* La₅AgS₈ (space group I-4), V_S× (site 1 of 2), pure-element reservoirs, 28-atom supercell: optB88-vdW (remark: doubtful: it includes the strain energy of another functional's geometry) formation energy 3.41 eV
* ZrSi₂C₃ (space group Pmm2), Hᵢ×, pure-element reservoirs, 24-atom supercell: LDA (remark: doubtful: it includes the strain energy of another functional's geometry) formation energy 0.04 eV
* Pb₂SnSeTe₂ (space group P3m1), Se_Te× (next to 3 Pb and 3 Sn), pure-element reservoirs, 24-atom supercell: rSCAN (remark: doubtful: it includes the strain energy of another functional's geometry) formation energy -0.29 eV
* Pb₆STe₅ (space group P-1), S_Te× (site 3 of 3), pure-element reservoirs, 24-atom supercell: PET-MAD-S 1.6 (machine-learned potential) formation energy -0.15 eV
* AgCu₂BiF₈ (space group I422), V_F×, pure-element reservoirs, 24-atom supercell: r2SCAN+D3(BJ) formation energy 3.80 eV
* CaLa₃Fe₄O₁₂ (space group Pm), V_O× (site 1 of 8), pure-element reservoirs, 40-atom supercell: HSE (remark: doubtful: it includes the strain energy of another functional's geometry) formation energy 1.67 eV
* CaMg₂Pd₉ (space group P4/mmm), Ca_Pd× (site 2 of 4), pure-element reservoirs, 24-atom supercell: vdW-DF-cx (remark: doubtful: it includes the strain energy of another functional's geometry) formation energy -0.80 eV
* Ca₃RhGa₃Ge₂ (space group P-62m), V_Ge×, pure-element reservoirs, 27-atom supercell: GGA-PBEsol formation energy 1.13 eV
* ordered Cd₀.₆₂₅Hg₀.₂₅Zn₀.₁₂₅S (space group Cm), V_Cd× (site 3 of 5), pure-element reservoirs, 48-atom supercell: r²SCAN formation energy 4.35 eV
* BiIn₂SbTe₆, V_Te× (site 5 of 6) in a sheet, pure-element reservoirs, 20-atom supercell: r²SCAN formation energy 1.10 eV
* SrCa₂YSe₄ (space group P2/m), V_Ca× (site 2 of 2), pure-element reservoirs, 32-atom supercell: r2SCAN+D3(BJ) formation energy 2.22 eV
* Ti₂Rh₉Zn (space group P4/mmm), V_Rh× (site 3 of 4), pure-element reservoirs, 48-atom supercell: HSE (remark: doubtful: it includes the strain energy of another functional's geometry) formation energy 2.67 eV
* HfAuAl (space group F-43m), V_Au×, pure-element reservoirs, 48-atom supercell: GGA-PBEsol formation energy 3.58 eV
* AgAuCl₄, Cl_Au× in a sheet, pure-element reservoirs, 36-atom supercell: r²SCAN formation energy 2.70 eV
* Ca₂In₈Ga (space group P4/mmm), Cᵢ×, pure-element reservoirs, 33-atom supercell: r²SCAN formation energy 2.31 eV
* ordered In₀.₇₅Ga₀.₂₅As₀.₇₅Sb₀.₂₅ (space group Amm2), Ga_In× (next to 4 As), pure-element reservoirs, 32-atom supercell: r²SCAN formation energy 0.13 eV
* ordered Ga₀.₆Al₀.₄P₀.₆Sb₀.₄ (space group Cm), P_Al×, pure-element reservoirs, 30-atom supercell: r2SCAN+D3(BJ)+SOC (remark: doubtful: it includes the strain energy of another functional's geometry) formation energy 2.95 eV
* Ti2TaRu6Al3 (space group P-3m1), neutral Al vacancy (site 1 of 2), 36-atom cell, from the pure elements: r2SCAN+D3(BJ) formation energy 5.65 eV
* AuHf (space group P4/nmm), Hᵢ×, pure-element reservoirs, 32-atom supercell: MACE-MPA-0 (machine-learned potential) formation energy -0.66 eV
* CaY₂Al₉ (space group R-3m), Y_Al× (site 2 of 3), pure-element reservoirs, 48-atom supercell: vdW-DF2 formation energy 0.07 eV
* Ba2YbReO6 (space group Fm-3m), neutral Yb vacancy, 40-atom cell, from the pure elements: rev-vdW-DF2 (remark: doubtful: it includes the strain energy of another functional's geometry) formation energy 5.90 eV
* MgHfTi₂O₇ (space group C2), Tiᵢ×, pure-element reservoirs, 33-atom supercell: SevenNet-l3i5 (machine-learned potential) formation energy 1.22 eV
* In₆GaSb₇ (space group P1), Gaᵢ×, pure-element reservoirs, 28-atom supercell: GGA-PBEsol (remark: doubtful) formation energy 1.01 eV
* YFe₂BSi (space group I4mm), V_Fe×, pure-element reservoirs, 25-atom supercell: GGA-PBEsol (remark: doubtful: it relaxed to a cell whose proportions differ from the given one's by over 8%) formation energy 2.20 eV